{"formula": "the reaction SiHCl2* → SiCl2* + H* on Si-terminated C49-TiSi2(021) (axes a < c < b)", "xc": "harmonic transition-state theory on optB88-vdW//rev-vdW-DF2", "remark": "the same calculation in rev-vdW-DF2 missed its lab check on barriers", "log10 of the forward rate coefficient in s⁻¹ at 200 °C": 8.5, "log10 of the forward rate coefficient in s⁻¹ at 300 °C": 9.3, "log10 of the forward rate coefficient in s⁻¹ at 400 °C": 9.9, "lg(k_rev/s⁻¹) at 300 °C, site-normalised, unit coverages": 7.4}
{"formula": "dissociation of CHNH2* into CNH2* and H* on N-terminated ε-TaN(10-11)", "xc": "harmonic transition-state theory on r2SCAN+rVV10//rev-vdW-DF2", "remark": "the same calculation in rev-vdW-DF2 missed its lab check on barriers", "log10 of the forward rate coefficient in s⁻¹ at 200 °C": 3.6, "log10 of the forward rate coefficient in s⁻¹ at 300 °C": 5.3, "log10 of the forward rate coefficient in s⁻¹ at 400 °C": 6.4, "lg(k_rev/s⁻¹) at 300 °C, site-normalised, unit coverages": 1.6}
{"formula": "reaction Mo(CH2CHCH2)Cp(CO)2* → Mo(cyclo[CCHCHCHCH])(CH2CHCH2)(CO)2* + H* on Mo(321)", "xc": "harmonic transition-state theory on rev-vdW-DF2", "remark": "this method missed its lab check on barriers; a lower path, on which other bonds change too, may exist; the barrier may be far too high, as the path may not begin at the reactant's lowest pose", "log10 of the forward rate coefficient in s⁻¹ at 200 °C": -9.4, "log10 of the forward rate coefficient in s⁻¹ at 300 °C": -5.3, "log10 of the forward rate coefficient in s⁻¹ at 400 °C": -2.3, "lg(k_rev/s⁻¹) at 300 °C, site-normalised, unit coverages": -14.9, "log10 of the reaction probability per incident gas molecule at 300 °C": 0.0}
{"formula": "reaction Ru(MeCp)* + O* → Ru* + cyclo[C(CH3)(O)CHCHCHCH]* on Ru(0001)", "xc": "harmonic transition-state theory on RPBE//rev-vdW-DF2", "remark": "only an estimate, as no saddle converged", "log10 of the forward rate constant in site⁻¹ s⁻¹ at 200 °C and unit coverages": -14.4, "log10 of the forward rate constant in site⁻¹ s⁻¹ at 300 °C and unit coverages": -10.0, "log10 of the forward rate constant in site⁻¹ s⁻¹ at 400 °C and unit coverages": -6.9, "lg(k_rev/s⁻¹) at 300 °C, site-normalised, unit coverages": 8.2}
{"formula": "dissociation of adsorbed Al(Me-amd)(CH3) into adsorbed Al(CH3) and adsorbed Me-amd on the Al/Rh-terminated (110) surface of RhAl", "case": "Me-amd: N,N'-dimethylacetamidinate", "xc": "harmonic transition-state theory on rev-vdW-DF2", "remark": "this method missed its lab check on barriers", "log10 of the forward rate coefficient in s⁻¹ at 200 °C": 7.9, "log10 of the forward rate coefficient in s⁻¹ at 300 °C": 8.6, "log10 of the forward rate coefficient in s⁻¹ at 400 °C": 9.0, "lg(k_rev/s⁻¹) at 300 °C, site-normalised, unit coverages": 9.6}
{"formula": "bond-breaking step that turns adsorbed SiFN(CH3)2 into adsorbed SiN(CH3)2 plus fluorine adatom on Ni/Si-terminated NiSi(111)", "xc": "harmonic transition-state theory on r2SCAN+rVV10//rev-vdW-DF2", "remark": "the same calculation in rev-vdW-DF2 missed its lab check on barriers; the surface itself rearranges", "log10 of the forward rate coefficient in s⁻¹ at 200 °C": 2.6, "log10 of the forward rate coefficient in s⁻¹ at 300 °C": 4.5, "log10 of the forward rate coefficient in s⁻¹ at 400 °C": 5.9}
{"formula": "Al(CH3)BrCl* → AlBrCl* + CH3* reaction on aluminum-terminated γ-TiAl(110)", "xc": "harmonic transition-state theory on RPBE//rev-vdW-DF2", "log10 of the forward rate coefficient in s⁻¹ at 200 °C": 8.2, "log10 of the forward rate coefficient in s⁻¹ at 300 °C": 8.9, "log10 of the forward rate coefficient in s⁻¹ at 400 °C": 9.4, "lg(k_rev/s⁻¹) at 300 °C, site-normalised, unit coverages": 9.9, "log10 of the reaction probability per incident gas molecule at 300 °C": -0.7}
{"formula": "reaction Mo(N(CH3)2)3(NH2)* → Mo(N(CH3)2)3* + NH2* on Mo/N-terminated β-Mo2N(001)", "xc": "harmonic transition-state theory on r2SCAN+rVV10//rev-vdW-DF2", "remark": "the same calculation in rev-vdW-DF2 missed its lab check on barriers", "log10 of the forward rate coefficient in s⁻¹ at 200 °C": 8.4, "log10 of the forward rate coefficient in s⁻¹ at 300 °C": 9.3, "log10 of the forward rate coefficient in s⁻¹ at 400 °C": 10.0, "lg(k_rev/s⁻¹) at 300 °C, site-normalised, unit coverages": 5.8}
{"formula": "cyclo[CCH(O)CH2CH2CCHCH2CH](ads) + O(ads) → cyclo[CCH(O)CH2CH2CCHCHCH](ads) + OH(ads) on Rh(111)", "xc": "harmonic transition-state theory on rev-vdW-DF2", "remark": "this method missed its lab check on barriers", "log10 of the forward rate constant in site⁻¹ s⁻¹ at 200 °C and unit coverages": 0.6, "log10 of the forward rate constant in site⁻¹ s⁻¹ at 300 °C and unit coverages": 2.8, "log10 of the forward rate constant in site⁻¹ s⁻¹ at 400 °C and unit coverages": 4.4, "lg(k_rev/s⁻¹) at 300 °C, site-normalised, unit coverages": -1.2}
{"formula": "the reaction SiFI* → SiI* + F* on Si-terminated PtSi(011) (axes b < a < c)", "xc": "harmonic transition-state theory on rev-vdW-DF2", "remark": "this method missed its lab check on barriers", "log10 of the forward rate coefficient in s⁻¹ at 200 °C": 6.2, "log10 of the forward rate coefficient in s⁻¹ at 300 °C": 7.3, "log10 of the forward rate coefficient in s⁻¹ at 400 °C": 8.0, "lg(k_rev/s⁻¹) at 300 °C, site-normalised, unit coverages": 3.1}
{"formula": "the reaction SiHI* → SiH* + I* on Si-terminated ZrSi2(021) (axes c < a < b)", "xc": "harmonic transition-state theory on r2SCAN+rVV10//rev-vdW-DF2", "remark": "the same calculation in rev-vdW-DF2 missed its lab check on barriers", "log10 of the forward rate coefficient in s⁻¹ at 200 °C": 10.3, "log10 of the forward rate coefficient in s⁻¹ at 300 °C": 10.6, "log10 of the forward rate coefficient in s⁻¹ at 400 °C": 10.9, "lg(k_rev/s⁻¹) at 300 °C, site-normalised, unit coverages": 1.4}
{"formula": "elementary step HCOOH* + Cl* → HCOO* + HCl* on Ir(111)", "xc": "harmonic transition-state theory on optB88-vdW//rev-vdW-DF2", "remark": "the same calculation in rev-vdW-DF2 missed its lab check on barriers", "log10 of the forward rate constant in site⁻¹ s⁻¹ at 200 °C and unit coverages": 9.5, "log10 of the forward rate constant in site⁻¹ s⁻¹ at 300 °C and unit coverages": 10.4, "log10 of the forward rate constant in site⁻¹ s⁻¹ at 400 °C and unit coverages": 10.9}
{"formula": "the reaction CHOH* → CH* + OH* on Ni-terminated δ-Ni2Si(100) (axes b < a < c)", "xc": "harmonic transition-state theory on RPBE//rev-vdW-DF2", "log10 of the forward rate coefficient in s⁻¹ at 200 °C": 3.0, "log10 of the forward rate coefficient in s⁻¹ at 300 °C": 4.8, "log10 of the forward rate coefficient in s⁻¹ at 400 °C": 6.0, "lg(k_rev/s⁻¹) at 300 °C, site-normalised, unit coverages": 0.6}
{"formula": "SiH2SiH2* → 2 SiH2* step on a slab of RuSi(110) (CsCl prototype) terminated by Ru/Si", "xc": "harmonic transition-state theory on r2SCAN+rVV10//rev-vdW-DF2", "remark": "the same calculation in rev-vdW-DF2 missed its lab check on barriers; a bond is so stretched that an adsorbate may be little more than its pieces", "log10 of the forward rate coefficient in s⁻¹ at 200 °C": 6.7, "log10 of the forward rate coefficient in s⁻¹ at 300 °C": 7.7, "log10 of the forward rate coefficient in s⁻¹ at 400 °C": 8.4}
{"formula": "scission of surface-bound CH2OH into surface-bound CH2 and OH on the Al/Sc termination of Al3Sc(111)", "xc": "harmonic transition-state theory on rev-vdW-DF2", "remark": "this method missed its lab check on barriers", "log10 of the forward rate coefficient in s⁻¹ at 200 °C": 7.7, "log10 of the forward rate coefficient in s⁻¹ at 300 °C": 8.6, "log10 of the forward rate coefficient in s⁻¹ at 400 °C": 9.2, "lg(k_rev/s⁻¹) at 300 °C, site-normalised, unit coverages": -8.8}
{"formula": "reaction Al(N(CH3)2)(Me-amd)* → Al(Me-amd)* + N(CH3)2* on Al-terminated θ-CuAl2(001)", "case": "Me-amd: N,N'-dimethylacetamidinate", "xc": "harmonic transition-state theory on rev-vdW-DF2", "remark": "this method missed its lab check on barriers", "log10 of the forward rate coefficient in s⁻¹ at 200 °C": 6.0, "log10 of the forward rate coefficient in s⁻¹ at 300 °C": 7.3, "log10 of the forward rate coefficient in s⁻¹ at 400 °C": 8.2, "lg(k_rev/s⁻¹) at 300 °C, site-normalised, unit coverages": 7.6}
{"formula": "the reaction CH3N(C)CH2CNCH2* → CH3N(C)CH2CNCH* + H* on Ni(111)", "xc": "harmonic transition-state theory on rev-vdW-DF2", "remark": "this method missed its lab check on barriers", "log10 of the forward rate coefficient in s⁻¹ at 200 °C": 9.0, "log10 of the forward rate coefficient in s⁻¹ at 300 °C": 9.8, "log10 of the forward rate coefficient in s⁻¹ at 400 °C": 10.4, "lg(k_rev/s⁻¹) at 300 °C, site-normalised, unit coverages": 7.8}
{"formula": "reaction Al(CH3CH(CH2)CH3)2* + Co(tmeda)Cl2* → Al(CH3CH(CH2)CH3)2Cl* + Co(tmeda)Cl* on Al/Co-terminated CoAl(110)", "case": "tmeda: tetramethylethylenediamine", "xc": "harmonic transition-state theory on optB88-vdW//rev-vdW-DF2", "remark": "the same calculation in rev-vdW-DF2 missed its lab check on barriers; close to its periodic image, so may depend on the cell's size; no saddle, as the path falls straight to the products", "log10 of the forward rate constant in site⁻¹ s⁻¹ at 200 °C and unit coverages": 13.0, "log10 of the forward rate constant in site⁻¹ s⁻¹ at 300 °C and unit coverages": 13.1, "log10 of the forward rate constant in site⁻¹ s⁻¹ at 400 °C and unit coverages": 13.1, "lg(k_rev/s⁻¹) at 300 °C, site-normalised, unit coverages": 7.7}
{"formula": "reaction H2O* + I* → HI* + OH* on Si-terminated TaSi2(10-12)", "xc": "harmonic transition-state theory on r2SCAN+rVV10//rev-vdW-DF2", "remark": "the same calculation in rev-vdW-DF2 missed its lab check on barriers; the surface itself rearranges", "log10 of the forward rate constant in site⁻¹ s⁻¹ at 200 °C and unit coverages": 4.4, "log10 of the forward rate constant in site⁻¹ s⁻¹ at 300 °C and unit coverages": 5.7, "log10 of the forward rate constant in site⁻¹ s⁻¹ at 400 °C and unit coverages": 6.6}
{"formula": "the reaction HCHO* → CH2* + O* on Si-terminated hexagonal MoSi2(10-11)", "xc": "harmonic transition-state theory on r2SCAN+rVV10//rev-vdW-DF2", "remark": "the same calculation in rev-vdW-DF2 missed its lab check on barriers", "log10 of the forward rate coefficient in s⁻¹ at 200 °C": 1.5, "log10 of the forward rate coefficient in s⁻¹ at 300 °C": 3.6, "log10 of the forward rate coefficient in s⁻¹ at 400 °C": 5.0, "lg(k_rev/s⁻¹) at 300 °C, site-normalised, unit coverages": -6.6, "log10 of the reaction probability per incident gas molecule at 300 °C": 0.0}
{"formula": "the reaction CH3CCHCCH2* → CH3CCHCCH* + H* on Si-terminated NiSi2(111)", "xc": "harmonic transition-state theory on rev-vdW-DF2", "remark": "this method missed its lab check on barriers", "log10 of the forward rate coefficient in s⁻¹ at 200 °C": 0.4, "log10 of the forward rate coefficient in s⁻¹ at 300 °C": 2.7, "log10 of the forward rate coefficient in s⁻¹ at 400 °C": 4.3, "lg(k_rev/s⁻¹) at 300 °C, site-normalised, unit coverages": 6.8}
{"formula": "reaction Al(CH3CH(CH2)CH3)2(N(CH3)2)* → Al(CH3CH(CH2)CH3)2* + N(CH3)2* on Al-terminated Al3Ta(110)", "xc": "harmonic transition-state theory on RPBE//rev-vdW-DF2", "log10 of the forward rate coefficient in s⁻¹ at 200 °C": 7.5, "log10 of the forward rate coefficient in s⁻¹ at 300 °C": 8.6, "log10 of the forward rate coefficient in s⁻¹ at 400 °C": 9.4, "lg(k_rev/s⁻¹) at 300 °C, site-normalised, unit coverages": 6.8, "log10 of the reaction probability per incident gas molecule at 300 °C": -10.1}
{"formula": "hfac* → CF2C(O)CHC(CF3)O* + F* on the Cu(111) surface", "case": "hfac: hexafluoroacetylacetonate", "xc": "harmonic transition-state theory on RPBE//rev-vdW-DF2", "log10 of the forward rate coefficient in s⁻¹ at 200 °C": -1.2, "log10 of the forward rate coefficient in s⁻¹ at 300 °C": 1.2, "log10 of the forward rate coefficient in s⁻¹ at 400 °C": 2.9, "lg(k_rev/s⁻¹) at 300 °C, site-normalised, unit coverages": 7.2}
{"formula": "W(CH3)2(a) + H(a) → W(CH3)(a) + CH4(a) on tetragonal WSi2(112) (Si-terminated)", "xc": "harmonic transition-state theory on RPBE//rev-vdW-DF2", "remark": "a much lower path may exist", "log10 of the forward rate constant in site⁻¹ s⁻¹ at 200 °C and unit coverages": 1.1, "log10 of the forward rate constant in site⁻¹ s⁻¹ at 300 °C and unit coverages": 3.4, "log10 of the forward rate constant in site⁻¹ s⁻¹ at 400 °C and unit coverages": 5.0, "lg(k_rev/s⁻¹) at 300 °C, site-normalised, unit coverages": -1.3}
{"formula": "the reaction Al(C2H5)2(CH3)* → Al(C2H5)2* + CH3* on Al-terminated Al3Ti(110)", "xc": "harmonic transition-state theory on optB88-vdW//rev-vdW-DF2", "remark": "the same calculation in rev-vdW-DF2 missed its lab check on barriers", "log10 of the forward rate coefficient in s⁻¹ at 200 °C": 12.4, "log10 of the forward rate coefficient in s⁻¹ at 300 °C": 12.4, "log10 of the forward rate coefficient in s⁻¹ at 400 °C": 12.4, "lg(k_rev/s⁻¹) at 300 °C, site-normalised, unit coverages": 9.4, "log10 of the reaction probability per incident gas molecule at 300 °C": 0.0}
{"formula": "CH2C* dissociation into CH2* and C* on the N/Ti-terminated TiN(100) surface", "xc": "harmonic transition-state theory on RPBE//rev-vdW-DF2", "remark": "the surface itself rearranges; only an estimate, as no saddle converged", "log10 of the forward rate coefficient in s⁻¹ at 200 °C": -7.1, "log10 of the forward rate coefficient in s⁻¹ at 300 °C": -3.3, "log10 of the forward rate coefficient in s⁻¹ at 400 °C": -0.7, "lg(k_rev/s⁻¹) at 300 °C, site-normalised, unit coverages": 13.1}
{"formula": "the reaction CH3C(C)CH* → CH3CC* + CH* on Al/Ni-terminated NiAl(110)", "xc": "harmonic transition-state theory on RPBE//rev-vdW-DF2", "log10 of the forward rate coefficient in s⁻¹ at 200 °C": 1.0, "log10 of the forward rate coefficient in s⁻¹ at 300 °C": 3.2, "log10 of the forward rate coefficient in s⁻¹ at 400 °C": 4.7, "lg(k_rev/s⁻¹) at 300 °C, site-normalised, unit coverages": 3.8}
{"formula": "the reaction Co(iPr-dad)2* → Co(CH3CH(CH3)NCHCNCH(CH3)CH3)(iPr-dad)* + H* on Co/Si-terminated CoSi(100)", "case": "iPr-dad: 1,4-diisopropyl-1,4-diazabutadiene", "xc": "harmonic transition-state theory on RPBE//rev-vdW-DF2", "remark": "an adsorbed state has a lower form, perhaps behind a barrier; the reactant is unbound in this method, so this means little", "log10 of the forward rate coefficient in s⁻¹ at 200 °C": 13.0, "log10 of the forward rate coefficient in s⁻¹ at 300 °C": 13.1, "log10 of the forward rate coefficient in s⁻¹ at 400 °C": 13.1}
{"formula": "CN* dissociation to C* and N* on the Al/Ir termination of IrAl(110)", "xc": "harmonic transition-state theory on rev-vdW-DF2", "remark": "this method missed its lab check on barriers", "log10 of the forward rate coefficient in s⁻¹ at 200 °C": -13.2, "log10 of the forward rate coefficient in s⁻¹ at 300 °C": -8.7, "log10 of the forward rate coefficient in s⁻¹ at 400 °C": -5.6, "lg(k_rev/s⁻¹) at 300 °C, site-normalised, unit coverages": 1.7}